DFT results

r²SCAN with HSE06's shift predicts that amorphous Si0.75Ba0.25O1.75 (remark: a learned potential made the glass) has a calculated Tauc gap of 6.31 eV and a refractive index at 633 nm of 1.583.
r²SCAN predicts that amorphous zinc tin oxide (Sn/(Zn+Sn) = 0.24) (remark: a learned potential made the glass) has a static dielectric constant of 14.3.
r²SCAN predicts that amorphous In0.38Sn0.24Al0.21Hf0.17O1.7 (remark: a learned potential made the glass) has a static dielectric constant of 14.2.
r²SCAN with HSE06's shift gives amorphous Ge45Sb20S35 (remark: a learned potential made the glass) a refractive index at 1550 nm of 4.157.
HSE06 gives amorphous Si39Al30Mg19Ta12 oxynitride with 20% N (remark: a learned potential made the glass) a calculated gap with tail states of 4.27 eV.
r²SCAN+rVV10 predicts that amorphous Sn0.51Zn0.25Si0.24O1.75 (remark: a learned potential made the glass) has a density of 5.292 g/cm³, a Young's modulus of 98.9 GPa, a mean coordination of the cations of 5.00, a mean bond length of 1.963 Å and a formation energy of -2.00 eV/atom.
r²SCAN with HSE06's shift gives amorphous silicon lanthanum boron aluminum oxynitride (Si0.61La0.23B0.11Al0.05O0.884N0.614) (remark: a learned potential made the glass) a refractive index at 633 nm of 1.875.
r²SCAN predicts that amorphous Zn0.52Sn0.42Mg0.06O1.42 (remark: a learned potential made the glass) has a static dielectric constant of 14.3.
r²SCAN+rVV10 gives amorphous Se0.5Te0.42Ge0.08 (remark: a learned potential made the glass) a density of 5.002 g/cm³, a Young's modulus of 16.6 GPa, a mean coordination of 2.29, a mean bond length of 2.573 Å and a formation energy of 0.0312 eV/atom.
r²SCAN+rVV10 predicts that amorphous C84H16 at 2.321 g/cm³ (remark: a learned potential made the glass) has a Young's modulus of 291 GPa, a mean coordination of 3.24, a mean bond length of 1.457 Å, a formation energy of 0.432 eV/atom and a pressure of 5.4 GPa.
r²SCAN with HSE06's shift predicts that amorphous Al0.86Si0.14O1.57 (remark: a learned potential made the glass) has a calculated Tauc gap of 5.73 eV and a refractive index at 633 nm of 1.665.
r²SCAN+rVV10 predicts that amorphous Ta73La27 oxide (remark: a learned potential made the glass) has a density of 7.248 g/cm³, a Young's modulus of 82.2 GPa, a mean coordination of the cations of 6.14, a mean bond length of 2.142 Å and a formation energy of -3.24 eV/atom.
r²SCAN+rVV10 gives amorphous Hf0.46Al0.44Ta0.1O1.83 (remark: a learned potential made the glass) a density of 6.997 g/cm³, a Young's modulus of 139 GPa, a mean coordination of the cations of 5.52, a mean bond length of 1.983 Å and a formation energy of -3.43 eV/atom.
r²SCAN predicts that amorphous Sn0.38Zn0.36Ga0.26O1.51 (remark: a learned potential made the glass) has a static dielectric constant of 13.7.
r²SCAN+rVV10 gives amorphous lanthanum silicon hafnium oxynitride (La0.64Si0.2Hf0.16O1.004N0.451) (remark: a learned potential made the glass) a density of 6.211 g/cm³, a Young's modulus of 84.5 GPa, a mean coordination of the cations of 5.83, a mean bond length of 2.333 Å and a formation energy of -2.94 eV/atom.
r²SCAN gives amorphous In0.68Al0.2Si0.06Sn0.06O1.56 (remark: a learned potential made the glass) a static dielectric constant of 12.7.
r²SCAN with HSE06's shift gives amorphous silicon-boron-nitrogen-hydrogen (33 at.% Si, 26 at.% B, 19 at.% N and 22 at.% H, density 2.500 g/cm³) (remark: a learned potential made the glass; this method failed a lab check: refractive index) a refractive index at 633 nm of 2.908.
r²SCAN predicts that amorphous Zr46La21Si17Ba16 oxynitride with 39% N (remark: a learned potential made the glass) has a static dielectric constant of 20.0.
r²SCAN gives amorphous Si oxynitride with 25% N (remark: a learned potential made the glass) a static dielectric constant of 4.73.
r²SCAN gives amorphous Al78Mg15Hf7 oxynitride with 28% N (remark: a learned potential made the glass) a static dielectric constant of 9.35.
r²SCAN+D3 predicts that amorphous As24Si11.5Se64.5 (remark: a learned potential made the glass) has a formation energy of -0.157 eV/atom.
r²SCAN+rVV10 gives amorphous Zr0.58Ti0.42Ox (remark: a learned potential made the glass) a density of 4.945 g/cm³, a Young's modulus of 130 GPa, a mean coordination of the cations of 6.24, a mean bond length of 2.063 Å and a formation energy of -3.51 eV/atom.
r²SCAN with HSE06's shift predicts that amorphous Te0.32Si0.29Ga0.22Ge0.17 (remark: a learned potential made the glass) has a refractive index at 1550 nm of 4.276.
r²SCAN predicts that amorphous Te0.42Ge0.31Sb0.27 (remark: a learned potential made the glass) has a static dielectric constant of 34.7.
r²SCAN with HSE06's shift gives amorphous Ge27Sb17Te56 (remark: a learned potential made the glass) a refractive index at 1550 nm of 4.891.
r²SCAN with HSE06's shift predicts that amorphous Ge16Te72Se12 (remark: a learned potential made the glass; this method failed a lab check: Tauc gap, between like materials) has a calculated Tauc gap of 0.740 eV.
r²SCAN+rVV10 gives amorphous Sb26In17Te30Se27 (remark: a learned potential made the glass) a density of 5.627 g/cm³, a Young's modulus of 23.2 GPa, a mean coordination of 3.02, a mean bond length of 2.786 Å and a formation energy of -0.219 eV/atom.
r²SCAN with HSE06's shift predicts that amorphous Te0.37Ge0.36Sb0.27 (remark: a learned potential made the glass; this method failed a lab check: Tauc gap, between like materials) has a calculated Tauc gap of 0.347 eV.
r²SCAN+rVV10 gives amorphous Hf0.56Zr0.28Si0.16Ox (remark: a learned potential made the glass) a density of 7.152 g/cm³, a Young's modulus of 134 GPa, a mean coordination of the cations of 5.97, a mean bond length of 2.060 Å and a formation energy of -3.57 eV/atom.
r²SCAN with HSE06's shift gives amorphous Hf86La14 oxide (remark: a learned potential made the glass) a calculated Tauc gap of 5.58 eV and a refractive index at 633 nm of 2.074.
r²SCAN with HSE06's shift predicts that amorphous Al0.7Zr0.12Ba0.11Si0.07O1.54 (remark: a learned potential made the glass) has a calculated Tauc gap of 5.67 eV and a refractive index at 633 nm of 1.717.
r²SCAN+rVV10 gives amorphous Si0.64C0.17N0.14O0.05 (density 2.610 g/cm³) (remark: a learned potential made the glass) a Young's modulus of 175 GPa, a mean bond length of 2.039 Å, a formation energy of -0.247 eV/atom and a pressure of -3.4 GPa.